Computed values

## rhombohedral CuAlO2(01-12)/Ba3MgNb2O9(10-12)
r²SCAN+rVV10 results
work per unit area to separate the interface into two free surfaces: 1.25 J/m²
shortest interfacial contact distance: 1.88 Å
interface dipole: 0.759 eV